crystal & space group & case & theory & remark & result \\
\hline
triclinic B4La2O9 & No. 2 & at 600 K & r2SCAN meta-GGA & - & a-axis lattice thermal conductivity of a single 100 nm grain 2.9 W/m·K; single-grain lattice thermal conductivity κl (b axis, 100 nm grain) 2.2 W/m·K; intragrain lattice thermal conductivity along c for a grain size of 100 nm 2.4 W/m·K \\
Nb(S2)(P2S6) & Cmce & - & r²SCAN + spin-orbit coupling & The undoped crystal's own electrons and holes change the coefficient by 10 μV/K or more up to 10¹⁸ per cm³ at 900 K, and the second set's often at heavier doping and lower temperature too. Those values hang on the gap, and on giving electrons and holes the same relaxation time. r2SCAN usually makes a gap too narrow. HSE06 gives these bands a gap of 2.25 eV; The holes are so heavy that they may hop rather than move in bands, which the calculation assumes & relaxation-time-normalized electrical conductivity of the undoped crystal at 900 K 0.00030 ×10¹⁸ per Ω m s \\